DFT results

r2SCAN predicts that PtPdIr (P3m1) has a Bader volume averaged over Ir sites of 15.0 Å3, a Bader volume averaged over Pd sites of 13.9 Å3 and a Bader volume averaged over Pt sites of 15.4 Å3.
r2SCAN+rVV10 gives GaSe2 (P-1) a Bader volume averaged over Ga sites of 14.6 Å3 and a Bader volume averaged over Se sites of 32.7 Å3.
r2SCAN gives Ru2Gd5 (C2/c) a Bader volume averaged over Gd sites of 23.6 Å3 and a Bader volume averaged over Ru sites of 34.1 Å3.
r2SCAN gives Rh2SrBaN2 (P-4m2) a Bader volume averaged over Ba sites of 24.6 Å3, a Bader volume averaged over Sr sites of 17.4 Å3, a Bader volume averaged over Rh sites of 24.4 Å3 and a Bader volume averaged over N sites of 13.0 Å3.
r2SCAN predicts that La3Mg2In4 (C2/m) has a Bader volume averaged over La sites of 26.7 Å3, a Bader volume averaged over Mg sites of 10.3 Å3 and a Bader volume averaged over In sites of 39.6 Å3.
r2SCAN+U gives CoNiMg30O32 (P4/mmm) a Bader volume averaged over Mg sites of 4.4 Å3, a Bader volume averaged over Ni sites of 8.7 Å3, a Bader volume averaged over Co sites of 8.9 Å3 and a Bader volume averaged over O sites of 13.9 Å3.
r2SCAN predicts that SrZnIn6 (P4/mmm) has a Bader volume averaged over Sr sites of 23.0 Å3, a Bader volume averaged over Zn sites of 19.5 Å3 and a Bader volume averaged over In sites of 29.0 Å3.
r2SCAN predicts that InPd14Te (P4/mmm) has a Bader volume averaged over Pd sites of 15.5 Å3, a Bader volume averaged over In sites of 14.3 Å3 and a Bader volume averaged over Te sites of 17.7 Å3.